First-principles data

formula & symmetry & theory & atomic volume [Å³ per atom] \\
\hline
K2SnF6 & P-3m1 & TPSS & 16.8 \\
RbNaMgCdBi$_2$ & Pmm2, no. 25 & DFT-LDA & 31.4 \\
Si2S3O & C2 & GGA-PBEsol & 20.1 \\
MgZnO2 & Pmmn & GGA-PBEsol & 9.5 \\
V$_4$Pt$_5$Au & P4/mmm, no. 123 & PET-OMAD-S (machine-learned potential) & 14.2 \\
monoclinic MnSc2C2 & C2/m & GGA-PBEsol & 12.8 \\
LaO3 & Cmcm & r²SCAN+D3(BJ)-ATM & 13.3 \\
Ti5MoCu2 & I4/mmm & EAM (force field) & 16.1 \\